Cr5MnRh6 in Cmmm | DFT-PBEsol (remark: not the ground state; doubtful) | formation energy: -0.07 eV per atom
Fe2PdNi9 in P4/mmm | DFT-r2SCAN | density of states within about 0.4 eV of the Fermi level: 0.777 states/eV per atom | spin polarisation near the Fermi level: -63.19 % | largest spin moment on one atom: 3.173 μB
Ti3VFe4 in P4/mmm, Co incorporated on the Fe sublattice (8-fold site), 1 in every 16 substituted | DFT-r2SCAN (remark: doubtful) | density of states within about 0.4 eV of the Fermi level: 0.626 states/eV per atom | spin polarisation near the Fermi level: 5.03 % | net spin moment of the cell: 8.927 μB | largest spin moment on one atom: 2.292 μB
InCrO2 in R-3m, (11-20) surface, 9.0 Å film | DFT (LDA) (remark: doubtful) | density of states within about 0.2 eV of the Fermi level: 0.358 states/eV per atom
ZrFeSb in P6_3mc, (11-20) face, 6.5 Å thick layer | DFT-PBEsol | surface energy: 1.75 J/m²
Pd2B in Pnnm, Ge incorporated on the Pd sublattice, 1 in every 16 substituted | DFT-r2SCAN | substitution energy: 2.30 eV
Ir3Ga2Al in P4/mmm, In incorporated on the Ga sublattice, 1 in every 8 substituted | AM05 (remark: doubtful: it includes the strain energy of another functional's geometry) | substitution energy: 1.14 eV
ScGe in Pnma | DFT-r2SCAN | density of states within about 0.2 eV of the Fermi level: 0.423 states/eV per atom
InAl5Se5S in Cm | r2SCAN-L | hole mass (harmonic mean over directions): 0.513 m_e
CoPt4Pd in P4/mmm | DFT-PBEsol | net magnetic moment: 0.49 μB per atom
alpha-FeSi2, (101) face, 9.5 Å thick layer | DFT-PBEsol | surface energy: 1.82 J/m²
La6CoZn2 in P-62m, Cu substituting for Zn, 1 in 6 | DFT-r2SCAN | lattice constant a: 8.752 Å | lattice constant c: 3.811 Å | mean distance from the doped site to its 11 nearest neighbours: 3.394 Å | change in volume per atom: -0.865 %
La3Au4Sn2 in C2/m | DFT-HSE06 | density of states within about 0.2 eV of the Fermi level: 0.251 states/eV per atom
Ta2Si in I4/mcm, W incorporated on the Si sublattice, 1 in every 8 substituted | DFT-r2SCAN | lattice constant a: 6.217 Å | lattice constant c: 5.080 Å | mean distance from the doped site to its 10 nearest neighbours: 2.654 Å | change in volume per atom: 2.209 %
Mg2Au3Ag3 in Immm, (010) face, 9.6 Å thick layer | DFT-PBEsol | calculated band gap: 0.00 eV
Sc2InGa2N5 in C2/m | DFT-PBEsol | shear modulus (Hill average): 119.3 GPa | Young's modulus (Hill average): 299.8 GPa | Poisson's ratio (Hill average): 0.257 | longitudinal speed of sound in a polycrystal: 7.568 km/s | transverse speed of sound in a polycrystal: 4.330 km/s
Al2AsBi in I-42d | mBEEF | calculated widest gap near the Fermi level: 1.165 eV | calculated gap between filled and empty levels: 1.165 eV
RbAuF6 in R-3 | HSEsol | calculated widest gap near the Fermi level: 4.500 eV | calculated gap between filled and empty levels: 4.500 eV
ilmenite-type ZnTiO3 in R-3, Ga incorporated on the Zn sublattice, 1 in every 8 substituted | DFT-r2SCAN | net spin moment of the cell: 1 μB | largest spin moment on one atom: 0.112 μB
CrTaC2 in P4/mmm, (110) face, 6.5 Å thick layer | DFT-PBEsol (remark: doubtful) | net magnetic moment: 0.40 μB per atom
TaWS3Se in Pm | optB88-vdW | density of states within about 0.4 eV of the Fermi level: 0.461 states/eV per atom
CaZnAs in C2/m, (010) face, 6.3 Å thick layer | DFT (LDA) (remark: doubtful: it includes the strain energy of another functional's geometry) | surface energy: 0.82 J/m²
Pb6Se5Te in C2/m, (010) face, 6.5 Å thick layer | revTPSS (remark: doubtful: it includes the strain energy of another functional's geometry) | surface energy: 0.57 J/m²
PbS in P6_3/mmc, (11-20) face, 8.1 Å thick layer | DFT (LDA) | electron affinity: 3.90 eV [experiment: PbS (Fm-3m): electron affinity 4.6 eV (300 K)]
Ag4SSe in P4mm, Hg incorporated on the Ag sublattice, 1 in every 16 substituted | DFT-r2SCAN | lattice constant a: 5.842 Å | lattice constant c: 4.185 Å | mean distance from the doped site to its 6 nearest neighbours: 2.938 Å | change in volume per atom: 1.023 %
A15 Nb3Ge in Pm-3n, Li substituting for Ge, 12.5% Li | DFT-r2SCAN | lattice constant a: 5.150 Å | mean distance from the doped site to its 12 nearest neighbours: 2.920 Å | change in volume per atom: 0.141 %
HfWSi2C4 in P3m1, N incorporated on the C sublattice (next to 4 Si), 1 in every 16 substituted | DFT-r2SCAN | lattice constant a: 3.185 Å | lattice constant c: 11.08 Å | mean distance from the doped site to its 4 nearest neighbours: 1.958 Å | change in volume per atom: -0.864 %
Fe14AlSi in P4/mmm | DFT-r2SCAN | density of states within about 0.4 eV of the Fermi level: 0.581 states/eV per atom | spin polarisation near the Fermi level: -38.96 % | largest spin moment on one atom: 2.800 μB
InAlSe2 in Cc, (010) surface, 4.3 Å film | DFT-HSE06 | electron affinity: 3.18 eV
MgZr4N5 in I4/m, neutral N vacancy (next to 2 Mg and 4 Zr), 30-atom cell, from the pure elements | DFT-r2SCAN | formation energy: 4.19 eV
Cu8GaAl2 in P-1 | DFT-HSE06 | calculated band gap: 0.00 eV
CuF3 in P6322, neutral F vacancy, 24-atom cell | DFT-PBEsol (remark: doubtful: the cells may be in different spin or electronic states, so their differences needn't come from the stated change) | net spin moment of the cell: 1 μB